{"compound": "t-zirconium oxide(100) surface", "system": "3.6 Å thick", "method": "PBE0@PBE", "ionization potential (IP) [eV]": 7.8}
{"compound": "HfTiN2", "space_group": "C2", "system": "neutral Hf vacancy (site 3 of 3), 36-atom cell", "method": "PBEsol", "DOS near EF (about ±0.4 eV) [states/eV per atom]": 0.339}
{"compound": "MnCoFe3Ni3", "space_group": "P-4m2", "method": "MEAM (force field)", "bulk modulus K [GPa]": 176}
{"compound": "CdSbS₂Br(010) surface", "space_group": "C2/m, #12", "system": "5.9 Å thick", "method": "WC", "ionization potential (IP) [eV]": 5.7}
{"compound": "Pt3Pd2", "space_group": "C2/m", "system": "(001) surface, 13.1 Å film", "method": "PBEsol", "WF [eV]": 4.9}
{"compound": "germanium monoselenide", "system": "atomically thin sheet", "method": "PBEsol", "EA [eV]": 3.4}
{"compound": "CaGa₂(101̄0) surface", "space_group": "P6₃/mmc, #194", "system": "7.8 Å thick", "method": "PBE", "E_surf [J/m2]": 1.2}
{"compound": "ordered Sr₀.₅Ca₀.₅HfO₂F₂", "space_group": "Pm, #6", "method": "PBE", "electron effective mass [m₀]": 1.77}